Q: What does r²SCAN give for Li$_{6}$O$_{2}$(O$_{2}$) [C2/m]?
A: The enthalpy of formation is -1.8 eV atom⁻¹.

Q: What does r²SCAN give for Li$_{5}$BaHg$_{2}$ [R$\bar{3}$m]?
A: The enthalpy of formation is -0.2 eV atom⁻¹.

In the lab, LiN3 (C2/m) shows a formation enthalpy of 10.8 kJ/mol (298 K).
Task: estimate the r²SCAN result for alpha-LiN$_{3}$.
Answer: enthalpy of formation -0.2 eV atom⁻¹

Task: estimate the r2SCAN+rVV10 result for Cs$_{2}$HfO$_{3}$ [Cmcm].
Answer: enthalpy of formation -2.8 eV atom⁻¹

Q: What does r2SCAN+rVV10 give for RbBr2Cl [R3m]?
A: The enthalpy of formation is -1.1 eV atom⁻¹.

Task: estimate the r²SCAN result for SrTaN2 [R-3m].
Answer: enthalpy of formation -1.2 eV atom⁻¹

Task: estimate the r²SCAN result for LiCu$_{4}$Br$_{5}$ [Imm2].
Answer: enthalpy of formation -0.6 eV atom⁻¹

Task: estimate the r²SCAN result for Nb$_{4}$CuGe [I422].
Answer: enthalpy of formation -0.2 eV atom⁻¹

Task: estimate the GGA-PBEsol result for LaRuSn [P4/nmm].
Answer: enthalpy of formation -0.5 eV atom⁻¹

Q: What does r2SCAN+rVV10 give for Cs$_{5}$AcTe$_{8}$ [I$\bar{4}$]?
A: The enthalpy of formation is -1.1 eV atom⁻¹.

Q: What does r2SCAN+rVV10 give for HgF$_{2}$·H$_{2}$O [Cm]?
A: The enthalpy of formation is -1.3 eV atom⁻¹.

Q: What does r2SCAN+rVV10 give for SrMgSi [Pnma]?
A: The enthalpy of formation is -0.5 eV atom⁻¹.

Task: estimate the r²SCAN result for TlSeH [P2$_{1}$/m].
Answer: enthalpy of formation -0.2 eV atom⁻¹

Q: What does r²SCAN give for Ca$_{2}$Pd$_{2}$Sn [Fdd2]?
A: The enthalpy of formation is -0.8 eV atom⁻¹.

Task: estimate the r²SCAN result for B2 PdBe.
Answer: enthalpy of formation -0.6 eV atom⁻¹

Task: estimate the r²SCAN result for CaZn(SCN)$_{4}$ [P$\bar{1}$].
Answer: enthalpy of formation -0.2 eV atom⁻¹

Q: What does r²SCAN give for Na2Sn2O3 [C2]?
A: The enthalpy of formation is -1.5 eV atom⁻¹.

Q: What does r²SCAN give for RhAuBi$_{2}$ [P$\bar{3}$m1]?
A: The enthalpy of formation is -0.1 eV atom⁻¹.

Task: estimate the r2SCAN+rVV10 result for Rb$_{2}$B$_{2}$Se$_{7}$ [C2/c].
Answer: enthalpy of formation -0.6 eV atom⁻¹

Task: estimate the r²SCAN result for Sn(BF4)F [P-1].
Answer: enthalpy of formation -2.8 eV atom⁻¹

Task: estimate the optB86b-vdW result for Al$_{2}$Te$_{5}$ [C2/m].
Answer: enthalpy of formation -0.3 eV atom⁻¹

Q: What does r2SCAN+rVV10 give for CaNbVO$_{6}$ [P1]?
A: The enthalpy of formation is -3.0 eV atom⁻¹.

Q: What does r²SCAN give for LiCu$_{2}$AlP$_{2}$ [P$\bar{4}$m2]?
A: The enthalpy of formation is -0.4 eV atom⁻¹.

Task: estimate the r2SCAN+rVV10 result for Li2Tl2Sn7Se9 [Imm2].
Answer: enthalpy of formation -0.6 eV atom⁻¹

Q: What does GGA-PBEsol give for SrHgSbH [P$\bar{3}$m1]?
A: The enthalpy of formation is -0.5 eV atom⁻¹.

Q: What does r2SCAN+rVV10 give for HgCrO$_{4}$ [Pmn2$_{1}$]?
A: The enthalpy of formation is -1.3 eV atom⁻¹.

Experimentally, Hg2SO4 (P2/c) has a formation enthalpy of -1.0986 eV/atom (298 K).
Q: What does HSE give for Hg$_{2}$SO$_{4}$ [C2]?
A: The enthalpy of formation is -1.0 eV atom⁻¹.

Task: estimate the r²SCAN result for YbSc$_{3}$ [Pm$\bar{3}$m].
Answer: enthalpy of formation 0.1 eV atom⁻¹

Q: What does r²SCAN give for La$_{2}$TlH$_{2}$ [I4/mmm]?
A: The enthalpy of formation is -0.7 eV atom⁻¹.

Task: estimate the HSE06+D3 result for Ga(NH$_{3}$)H$_{3}$ [R3m].
Answer: enthalpy of formation -0.2 eV atom⁻¹

Q: What does r2SCAN+rVV10 give for LiSn$_{3}$Se$_{4}$ [Pm$\bar{3}$m]?
A: The enthalpy of formation is -0.6 eV atom⁻¹.

Q: What does r²SCAN give for Cs$_{4}$NaI$_{3}$ [Pm$\bar{3}$m]?
A: The enthalpy of formation is -1.3 eV atom⁻¹.